- RhCo2Ni3Al6 (P4/mmm): GGA-PBEsol density of states within about 0.4 eV of the Fermi level 0.479 states/eV per atom, spin polarisation near the Fermi level 5.18 %, largest spin moment on one atom 0.394 μB
- SrFeRhAs2 (I-4m2), (100) surface plane, 7.9 Å thin film: v2-sregTM magnetic moment 0.36 μB per atom
- TaNbC2 (R3m), Vac_Nb^0, vs. pure elements, 28 atoms/cell: SCAN (remark: doubtful: it includes the strain energy of another functional's geometry) formation energy 5.96 eV
- Ba4In2O (P21/m), B_O, on 1 of 4 sublattice sites: HSE12 density of states within about 0.4 eV of the Fermi level 0.514 states/eV per atom
- Sc4SbS3 (P63/mmc), Sb_Sc^0 (next to 3 S and 3 Sb), vs. pure elements, 48 atoms/cell: r²SCAN (remark: doubtful) formation energy 3.41 eV
- MgRhCoSi (F-43m): GGA-PBEsol (remark: without LO-TO splitting) highest zone-center phonon 375 cm⁻¹
- HfNb2C2 (C2/m), Zr_Hf, on 1 of 7 sublattice sites: r²SCAN density of states within about 0.4 eV of the Fermi level 0.314 states/eV per atom
- Ta8W (I4/mmm): BLYP density of states within about 0.4 eV of the Fermi level 1.210 states/eV per atom